1. ordered Mg₀.₄Hg₀.₆Te [I-4m2]: PET-MAD-S 1.6 (machine-learned potential) C44 16.96 GPa, ν_VRH 0.374, longitudinal sound velocity vl (polycrystalline) 2.900 km/s, polycrystalline shear wave velocity 1.300 km/s, elastic Debye temperature θD 133.8 K
2. Al₄Pd₂CaSrSi₂ [C2], +2.4% biaxial strain in the (100) plane: DFT-HSE06 (remark: doubtful) strain-induced change in total energy 9.689 meV/atom
3. AgRuW₂ [P4/mmm]: PET-OMat-S (machine-learned potential) C44 143.5 GPa, ν_VRH 0.316
4. NiCo₂Fe [I-4m2], +1.6% biaxial strain in the (001) plane: TM net spin moment 1.63 μB per atom
5. Nb10Pb7 [P-31m]: DFT-PBEsol bulk modulus B0 116 GPa
6. W₁₃Ta₃ [Amm2], +2% uniaxial strain along [010], other dimensions held: DFT-PBEsol D(E) averaged from about 0.4 eV below to about 0.4 eV above EF 0.411 states/eV per atom, strain-induced change in total energy 8.913 meV/atom, longitudinal stress in uniaxial tension (+) or compression (−) 8.977 GPa
7. ReSnNb₂Se₈ [Cm], +2.25% uniaxial strain along [010], other dimensions held: r2SCAN+rVV10 (remark: doubtful: the average over energy may be far from the value at the Fermi level itself, and can even change the other way) D(E) averaged from about 0.4 eV below to about 0.4 eV above EF 0.363 states/eV per atom
8. Pb₂SiS₄ [P2₁/m]: DFT-r2SCAN calculated direct band gap 2.184 eV
9. Mg2Ta2O7 [C2/m]: SOGGA (remark: doubtful: it includes the strain energy of another functional's geometry) E_form -2.77 eV/atom
10. VWS3Se [P3m1]: LAK net spin moment 0.16 μB per atom
11. MnPb₄Se₂Te₃ [I4mm], -1.2% biaxial strain in the (001) plane: DFT-r2SCAN (remark: not the ground state) highest spin magnetic moment among all atomic sites 4.587 Bohr magnetons, strain-induced change in total energy 3.442 meV/atom, average in-plane stress (tensile positive) -1.524 GPa
12. WOBr₂I₂ [P1]: DFT (LDA) (remark: doubtful: it includes the strain energy of another functional's geometry) E_form -1.24 eV/atom